Computed values

| crystal | symmetry | system | theory | cell length a [Å] | cell parameter along the b axis [Å] | unit-cell parameter c [Å] | D_calc [g/cm³] | average nearest-neighbor distance [Å] | d_min(Ta–first shell) [Å] |
|---|---|---|---|---|---|---|---|---|---|
| TaNb3AsP3 | Pmm2 | +0.75% uniaxial strain along [100] | PBEsol | 3.359 | 3.350 | 11.35 | 8.159 | 2.528 | 2.519 |